Calculated properties

According to DFT-PBE, MgS (magnesium sulphide) [P6₃mc] has a calculated direct band gap of 3.378 eV.
At the DFT (r2SCAN) level, an atomically thin sheet of GaTe (gallium(II) telluride) (+6% biaxial strain in its plane) shows a calculated direct band gap of 1.159 eV.
According to DFT (r2SCAN), beta-tin-type InSb [I-4m2] (-1% biaxial strain in the (001) plane) has a density of states within about 0.2 eV of the Fermi energy of 0.378 states/eV per atom, a Fermi velocity averaged over the Fermi surface of 12.58 10⁵ m/s, a strain-induced change in total energy of 1.751 meV/atom and an average in-plane stress (tensile positive) of -1.129 GPa.
At the DFT-PBEsol level, Pt₂Pd₂GeSi₃ [Pm] shows a density of states within about 0.2 eV of the Fermi energy of 0.268 states/eV per atom.
At the DFT (LDA) level, SnSi₂O₆ [C222] (+1.6% biaxial strain in the (001) plane) shows a calculated bandgap of 3.14 eV.
At the DFT-PBE level, LiAg₂Al [P4/mmm] shows a lowest zone-center optical phonon frequency (negative if imaginary) of 82.11 cm⁻¹.
According to DFT-PBE, Mo₇CrN₈ [Cm] (-0.5% biaxial strain in the (001) plane) has a mean atomic volume of 9.8 Å³ per atom.
According to DFT (r2SCAN), a sheet of HfSn2S5Se (-0.75% biaxial strain in its plane) has a strain-induced change in total energy of 1.451 meV/atom and an average in-plane stress (tensile positive) of -0.732 N/m.
At the AM05 level, SrCd2Sb2 [P-3m1] shows an enthalpy of formation of -0.49 eV per atom.
According to MACE-MPA-0 (machine-learned potential), LiScO₂ (lithium scandium oxide) [P6₃/mmc] has a mean atomic volume of 12.8 Å³ per atom.
At the DFT-PBEsol level, Co₃O₄ (tricobalt tetraoxide) [Fd3̄m] (+1.6% biaxial strain in the (111) plane) (remark: doubtful) shows a strain-induced change in total energy of 4.792 meV/atom.
At the vdW-DF-C09 level, Pb₂Ti₂P₃Cl₃ [P6̄m2] (at 1.5 GPa) shows a density of states within about 0.2 eV of the Fermi energy of 0.389 states/eV per atom.